Calculated properties

At the SevenNet-l3i5 (machine-learned potential) level, a (0001)-oriented lutetium oxide surface (P$\bar{3}$m1) (5.6 Å film) shows a surface energy per unit area of 0.76 J m⁻².
At the PBE level, a (010)-oriented ordered In$_{0.2}$Ga$_{0.4}$Al$_{0.4}$As surface (Cm) (6.2 Å film) shows a surface energy per unit area of 0.63 J m⁻².
At the LDA level, a (001)-oriented rutile hafnium oxide surface (8.0 Å film) (remark: doubtful: it includes the strain energy of another functional's geometry) shows a surface energy per unit area of 2.38 J m⁻².
At the PBE level, the (100) surface of MgFeF4 (Cmmm) (10.0 Å film) (remark: doubtful: it includes the strain energy of another functional's geometry) shows a surface energy per unit area of 0.48 J m⁻².
According to PBEsol, a (010)-oriented ordered Sn$_{0.5}$Si$_{0.5}$O$_2$ surface (Cmmm) (9.7 Å film) has a surface energy per unit area of 1.35 J m⁻².
At the MACE-MPA-0+D3(BJ) (machine-learned potential) level, a (11$\bar{2}$0)-oriented rhombohedral cadmium metastannate surface (5.5 Å film) shows a surface energy per unit area of 1.29 J m⁻².
According to PET-OMat-S (machine-learned potential), a (100)-oriented ordered W$_{0.5}$Mo$_{0.5}$Ni$_2$ surface (C2/m) (15.2 Å film) has a surface energy per unit area of 2.50 J m⁻².
According to PBE+D3, a (100)-oriented ordered Cs$_{0.5}$Li$_{0.5}$Br surface (P4/nmm) (15.7 Å film) (remark: doubtful: it includes the strain energy of another functional's geometry) has a surface energy per unit area of 0.29 J m⁻².
According to PBEsol, a (010)-oriented Al1 Cu2 O4 Sc1 surface (C2/m) (4.5 Å film) has a surface energy per unit area of 1.23 J m⁻².
At the SevenNet-0 (machine-learned potential) level, a (010)-oriented Co1 Fe3 surface (Cmmm) (6.0 Å film) shows a surface energy per unit area of 1.57 J m⁻².
At the PBEsol level, a (101)-oriented As2 Fe2 K1 surface (I4/mmm) (7.2 Å film) (remark: doubtful: it includes the strain energy of another functional's geometry) shows a surface energy per unit area of 1.03 J m⁻².
According to Stillinger-Weber (force field), a (110)-oriented zinc-blende ZnS surface (11.4 Å film) has a surface energy per unit area of 1.19 J m⁻².
According to LDA, a (111)-oriented CaF2-type cobalt disilicide surface (15.3 Å film) has a surface energy per unit area of 1.77 J m⁻².
At the PBE level, a (11$\bar{2}$0)-oriented Cu4 Na1 Sb2 surface (R$\bar{3}$m) (8.6 Å film) shows a surface energy per unit area of 0.61 J m⁻².
At the PBEsol level, a (010)-oriented tantalum pentoxide surface (Pmmn) (13.1 Å film) (remark: doubtful: it includes the strain energy of another functional's geometry) shows a surface energy per unit area of 0.86 J m⁻².
According to PET-MAD-S 1.6 (machine-learned potential), the (10-10) surface of Li2RhPtGa4 (R-3m) (5.0 Å film) has a surface energy per unit area of 1.08 J m⁻².
According to RPBE, a (111)-oriented vacancy-ordered double perovskite cesium hexabromostannate surface (12.5 Å film) (remark: doubtful: it includes the strain energy of another functional's geometry) has a surface energy per unit area of 0.02 J m⁻².
At the PBEsol level, a (11$\bar{2}$0)-oriented ordered Mg$_{0.5}$Zn$_{0.5}$O surface (R3m) (6.5 Å film) shows a surface energy per unit area of 1.21 J m⁻².
At the EAM (force field) level, a (10$\bar{1}$1)-oriented Co2 Cu1 Ni2 surface (R$\bar{3}$m) (4.2 Å film) shows a surface energy per unit area of 2.07 J m⁻².
According to PBE, a (100)-oriented B2 Fe1 W2 surface (Immm) (9.5 Å film) (remark: doubtful) has a surface energy per unit area of 4.07 J m⁻².
According to PET-OMat-S (machine-learned potential), a (110)-oriented Co1 Cu2 surface (C2/m) (4.7 Å film) has a surface energy per unit area of 1.96 J m⁻².
At the CHGNet 0.3.0 (machine-learned potential) level, a (110)-oriented silica surface (I$\bar{4}$) (6.3 Å film) shows a surface energy per unit area of 1.57 J m⁻². In the lab, SiO2 (amorphous) shows a mean surface energy of 0.259 J/m² (296 K, surface in air, HF solution calorimetry).
According to AM05, a (11$\bar{2}$0)-oriented ordered TaAs$_{0.5}$P$_{0.5}$ surface (P$\bar{6}$m2) (6.6 Å film) (remark: doubtful: it includes the strain energy of another functional's geometry) has a surface energy per unit area of 2.53 J m⁻².
At the r2SCAN level, a (100)-oriented C54-titanium disilicide surface (6.0 Å film) (remark: doubtful: it includes the strain energy of another functional's geometry) shows a surface energy per unit area of 2.21 J m⁻².
At the LDA level, a (110)-oriented rock-salt lead selenide surface (4.4 Å film) (remark: doubtful: it includes the strain energy of another functional's geometry) shows a surface energy per unit area of 0.34 J m⁻².
At the PBE+D3 level, the (100) surface of KCu3S2 (C2/m) (6.6 Å film) (remark: doubtful: it includes the strain energy of another functional's geometry) shows a surface energy per unit area of 0.67 J m⁻².
According to PET-OMAD-S (machine-learned potential), a (110)-oriented Ag1 Al3 Cu2 surface (P2/m) (9.5 Å film) has a surface energy per unit area of 1.05 J m⁻².
At the r2SCAN level, a (001)-oriented Ag1 F4 Li1 surface (P2$_1$/c) (8.1 Å film) shows a surface energy per unit area of 0.25 J m⁻².
At the PBE level, the (10-10) surface of MnPtTe2 (P-3m1) (7.4 Å film) shows a surface energy per unit area of 0.22 J m⁻².
At the r2SCAN level, the (101) surface of Cu2TlSe2 (I4/mmm) (7.3 Å film) (remark: doubtful: it includes the strain energy of another functional's geometry) shows a surface energy per unit area of 0.36 J m⁻².
At the LDA level, a (10$\bar{1}$0)-oriented ordered ZnS$_{0.5}$Se$_{0.5}$ surface (P6$_3$mc) (16.8 Å film) (remark: doubtful: it includes the strain energy of another functional's geometry) shows a surface energy per unit area of 0.61 J m⁻².
At the PBE level, a (010)-oriented Ba1 Ca2 F6 surface (Immm) (5.8 Å film) shows a surface energy per unit area of 0.69 J m⁻².